Computed values

clean Si(001)-2×1, neutral C atom on Si's site, 2.36 nm² cell; rev-vdW-DF2//r2SCAN+rVV10 (remark: r2SCAN+rVV10 missed its lab check); energy change on moving the atom from the ninth layer to the top layer: -0.69 eV; energy of the atom in the second layer relative to the ninth layer: -0.18 eV; ΔE_seg (L9 → L3, trough site between dimer rows), <0 favourable: 0.37 eV; segregation energy from the ninth to the third atomic layer (under a dimer row), negative if favourable: -0.64 eV; segregation energy from layer 9 to layer 4 (between dimer rows), negative if favorable: 0.27 eV; ΔE(9→4) under a dimer row, negative when favorable: -0.60 eV
amorphous Al₂O₃ with 7.2×10¹⁴ OH/cm², full inhibitor layer of 1,3-dimethylimidazol-2-ylidene (bound by IMe → IMe*), 1.11 nm² cell, 0.9 molecules per nm²; transition-state theory on HSE06-D3(BJ)//r2SCAN+rVV10 (remark: r2SCAN+rVV10 missed its lab check on layers' densities and losses; one more molecule would fit; one patch of a glass that a learned potential made; the slab has a lower form); log10 k_des (k_des in s⁻¹) for desorption of the intact molecule at 150 °C: -2.7; log10 k_des (k_des in s⁻¹) for desorption of the intact molecule at 250 °C: 1.3; log10 k_des (k_des in s⁻¹) for desorption of the intact molecule at 350 °C: 4.0; log10 k_des (k_des in s⁻¹) for desorption of the intact molecule at 450 °C: 5.9
adsorbed Si₃H₈ on Ni/Si-terminated NiSi(111); rev-vdW-DF2 (remark: some starts fell apart, so it may be short-lived); maximum Si-H bond length within the adsorbate: 1.55 Å; intra-adsorbate Si–Si bond length: 2.35 Å
InGaZnO₄ with an amorphous structure, Zn atom (with a share of the trapped electrons; neighbours O at 2.01, 2.02, 2.20 and 2.35 Å; nearest metal Zn at 2.38 Å; 4.31 Å from the defect) at interstitial H (charge -1; as a hydroxyl; nearest metals Zn at 2.5 Å, Ga at 2.7 Å, Zn at 2.7 Å, In at 2.8 Å and Zn at 2.8 Å); r2SCAN ΔSCF (remark: not checked against measurements; a learned potential made the glass; metals trap two of the electrons, and in HSE06 such forms are almost never as stable as charge +1; includes a lasting rearrangement of the glass; without the cell's charged background, about 0.2 eV higher per unit of positive charge); Zn 2p core-level binding energy shift relative to the Zn average in the defect-free film: 0.04 eV
an isolated pair of neutral Li and Mn atoms, lowest electronic state found, classical scattering by the repulsive part of the potential, by centre-of-mass energy; scalar-relativistic MP2 (remark: not checked against measurements; less sure, as one determinant describes the pair poorly); momentum-transfer cross section at 100 eV: 1.49 Å²; momentum-transfer cross section at 300 eV: 0.734 Å²; momentum-transfer cross section at 1000 eV: 0.297 Å²; momentum-transfer cross section at 3000 eV: 0.111 Å²
organosilicate glass (SiCOH) with CH3/Si = 2/3 (Si₂₇C₁₈O₄₅H₅₄ model), reaction Si-O + HCl → Si-Cl + H-O of one molecule with one Si-O bond, at one 1.64 Å bond picked for a low product, with the attacked Si bonded to 3 O and 1 C, and the leaving O to 2 Si at an angle of 140° to the bond, with the molecule beside it, before it reacts; r2SCAN+rVV10 (remark: the glass is a bond-switching model); r(Si_attacked–O_leaving): 1.63 Å; interatomic distance from the attacked Si center to the Cl of the reacting molecule: 3.91 Å; interatomic distance between the reacting molecule's Cl and the migrating H: 1.30 Å; interatomic distance between the departing O and the migrating H: 4.41 Å
titanium-doped tetragonal-phase HfO₂ (P42/nmc), doping level 12.5% of cation sites, stress-free, one quasi-random Hf28Ti4O64 cell; LDA (remark: the same calculation in r2SCAN+rVV10 missed its lab check; the tetragonal cell is distorted, and is tetragonal only on average); ΔE relative to the polar Pca2_1 phase: 40.4 meV per formula unit
O vacancy near the a-Al₂O₃/monolayer-WSe₂ interface, 1.7 Å into the amorphous Al2O3 from interface 1, total charge +1, reaction: H in the O vacancy → the vacancy + H on a nearby anion; HISS (remark: one path at one site in one model; may include a change elsewhere in the stack; not checked against measurements); energy barrier from the initial state to the transition state: 1.60 eV; energy of the transition state relative to the final state: 1.29 eV; reaction energy: 0.31 eV
gaseous SnCl3(NH2), name: amidotrichlorotin; binary-encounter-Bethe (BEB) theory on Hartree-Fock orbitals with an ωB97M-V threshold (remark: not checked against measurements); electron-impact ionisation rate coefficient for Maxwellian electrons at kT = 2 eV: 1.9e-16 m³/s; electron-impact ionisation rate coefficient for Maxwellian electrons at kT = 3 eV: 2.1e-15 m³/s; electron-impact ionisation rate coefficient for Maxwellian electrons at kT = 5 eV: 1.7e-14 m³/s; electron-impact ionisation rate coefficient for Maxwellian electrons at kT = 10 eV: 9.5e-14 m³/s
gaseous SeOCl2, name: dichlorooxoselenium; ωB97X-D3(BJ); net Hirshfeld charge on the Se atom: 0.53 e; net Hirshfeld charge on the O atom: -0.33 e; Hirshfeld charge q(Cl) per atom: -0.10 e
quartz (SiO₂) (P3₂21, no. 154), complex of a C atom occupying an O lattice site and a Ga atom occupying a Si lattice site, charge 0, spin 1/2, about C1 symmetry, nucleus: O with 2 Si at 1.61 Å, 2.8 Å from the atom with the most spin; DD-PBE0 on HSE06 geometries; ¹⁷O Fermi contact term: -4.55 MHz; ¹⁷O dipolar hyperfine coupling T (A∥ = a_iso + 2T): -2.33 MHz; oxygen-17 quadrupole coupling constant (QCC): -4.52 MHz; integrated spin magnetization in the atom's Voronoi volume: 0.012 electrons
breaking of the silicon–germanium bond of Si(OSiH₃)(GeH₃)₂-GeH₃, a cluster mimicking SiGe covered by its native oxide, by the OH⁻ ion in water, 3 further explicit waters, etchant at 1 mol/L, associative path; PBE0-D3(BJ)/SMD//B3LYP-D4 (remark: this method missed its lab check; in ωB97M-V/SMD it lies below a neighboring minimum, so is no barrier from that side); ΔG_TS1 referenced to the separate reactants (Si–O bond making and H transfer, T = 25 °C): 38.6 kJ/mol